Formula  Symmetry  Case  Theory  Remark  Result
Si(100)-(2×1), with one H on each dimer atom  -  etch step (*O)2(*SiH)SiH + F2(g) → (*O)2SiHF + *SiHF (F2 breaking the Si-Si dimer bond; O inserted in two of its back bonds), 1.18 nm² cell  rev-vdW-DF2//r²SCAN+rVV10  not checked against measurements  reaction energy (from the separated reactants to the product) -8.30 eV; reaction energy (from the separated reactants to the product, at the best site found) -8.36 eV
OH-terminated α-cristobalite SiO₂(101) with 4.9 single Si-OH groups per nm²  -  band of the O-H stretch of weakly hydrogen-bonded OH bonded to Hf and Si (one mode per cell) at the reacting site after the step O-HfCl3* + H2S → O-HfCl2(SH)* + HCl (earlier: HfCl4 binds at O-H and loses Cl as HCl), 1.6 nm² per periodic cell  PBEsol  not checked against measurements; the product may have lower forms; rough, from few k-points  infrared intensity (per cell, summed over both in-plane directions) 620 km/mol
Al(N(CH3)2)Cp adsorbed on Al/Ni-terminated NiAl(110)  -  -  rev-vdW-DF2  this method missed its lab check  formation energy (against Al(s), CH4(g), NH3(g) and H2(g)) 5.45 eV
amorphous-phase InGaZnO₄  -  H atom (of a hydroxyl; nearest O at 0.988 and 1.87 Å; its O has Ga at 1.90 Å (which has 4 O), In at 2.25 Å (6 O)) at interstitial H (charge -1; as a hydroxyl; nearest metals Ga at 2.4 Å, In at 2.6 Å, Ga at 2.7 Å, Zn at 2.8 Å and In at 3.3 Å)  LAK on r²SCAN geometries  such values missed their lab check, which had only other elements; a learned potential made the glass; it may ionize in a larger cell; metals trap two of the electrons, and in HSE06 such forms are almost never as stable as charge +1  quadrupole coupling C_Q of ²H 0.229 MHz; field-gradient asymmetry η 0.09
one Li atom on free-standing monolayer 1H-WS2 with one S vacancy in the upper face  -  at the transition state for passing through  r²SCAN+rVV10  the path crosses beside the opening  height above the sheet's mid-plane -0.12 Å; Bader charge of Li 0.79 e; Hirshfeld moment of Li 0.03 μB; net spin moment 1 μB; shortest Li-W distance 2.17 Å; shortest Li-S distance 2.28 Å
In-Ga-Zn oxide (amorphous, 1:3:2 metal atomic ratio)  -  Zn atom (bonded to 4 O; 3.80 Å from the defect) at an O vacancy (charge +2; the missing O was bonded to 1 In, 1 Ga and 1 Zn; nearest metals Zn at 2.4 Å, In at 2.5 Å, Ga at 2.8 Å, Zn at 3.1 Å and Zn at 3.3 Å)  HSE06 on r²SCAN geometries  such values missed their lab check; a learned potential made the glass  quadrupole coupling C_Q of ⁶⁷Zn -17.6 MHz
PF₃⁺ + Ni(PF₃)₃ + 2e⁻ fragmentation channel of gas-phase Ni(PF₃)₄ under electron impact  -  -  B2GP-PLYP-D3(BJ)//ωB97X-D3(BJ)  not checked against measurements  thermochemical threshold energy at 0 K 13.26 eV
SnPtY  Pnma, no. 62  relaxed using the r2SCAN functional, b the shortest axis and c the longest  r²SCAN + Boltzmann transport with a constant mean free path  this method missed its lab check; a component's sign depends on the scattering that is assumed; so anisotropic that a polycrystal's value can lie far from the mean  ordinary weak-field Hall coefficient at 295 K (negative if electron-like) (field along a) 5.91 ×10⁻¹⁰ m³/C; ordinary weak-field Hall coefficient at 295 K (negative if electron-like) (field along b) -2.21 ×10⁻¹⁰ m³/C; ordinary weak-field Hall coefficient at 295 K (negative if electron-like) (field along c) 3.05 ×10⁻¹⁰ m³/C; ordinary weak-field Hall coefficient at 295 K (negative if electron-like) (averaged over directions) 2.25 ×10⁻¹⁰ m³/C